Computed values

Compound	Symmetry	Case	Method	Remark	Result
IrSi	Pnma, orthorhombic	oxygen at an interstitial site, a further low-energy site, O surrounded by 2 Si and 1 Ir, offset 1.39 Å from the closest undisplaced Si position	r2SCAN	-	shortest O-Si distance 1.65 Å; shortest O-Ir distance 2.02 Å
amorphous WO3 with 4.1 OH per nm² (a model of tungsten's native oxide) versus amorphous SiO2 with 4.1 OH per nm²	-	initial uptake of tricarbonyl(trimethylenemethane)ruthenium after the inhibitor (dimethylamino)trimethylsilane (100 Pa; a layer with a one-molecule gap in each cell wherever it stays), precursor at 10 Pa	transition-state theory on r2SCAN+rVV10 (no better than guessing on published processes)	this method missed its lab check on sticking probabilities; first steps on ideal surfaces, not a film's selectivity; one patch of a glass that a learned potential made; the limits are for a further step that takes 1 s or no time; the reference surface relaxed to a lower form; the slab has a lower form; this approach missed its lab check on selectivity; uptake on SiO2 is rough; uptake on oxidised W is rough	lower limit of log10 of the uptake rate on oxidised W over that on SiO2 (250 °C) 1.6; upper limit of log10 of the uptake rate on oxidised W over that on SiO2 (250 °C) 3.4
gas-phase dissociative ionization e⁻ + EtCOMe → CH3C(O)CH2 + CH3⁺ + 2 e⁻	-	parent molecule: 2-butanone	PBE0-D3(BJ)//ωB97X-D3(BJ)	-	thermochemical threshold energy at 0 K 13.46 eV
gaseous Al(CH3CH(CH2)CH3)2(CH3)	-	at 10 Pa with 100 Pa N₂ as the bath gas	unimolecular rate theory on ωB97M(2)//PBE0-D3(BJ)	the same calculation in ωB97M-V missed its lab check on main-group rates	log10 of the total one-step unimolecular decomposition rate in s⁻¹ (100 °C) -3.2; log10 of the total one-step unimolecular decomposition rate in s⁻¹ (200 °C) 0.2; log10 of the total one-step unimolecular decomposition rate in s⁻¹ (300 °C) 2.5; log10 of the total one-step unimolecular decomposition rate in s⁻¹ (400 °C) 4.1; temperature at which the total one-step unimolecular decomposition rate reaches 0.01 s⁻¹ 130 °C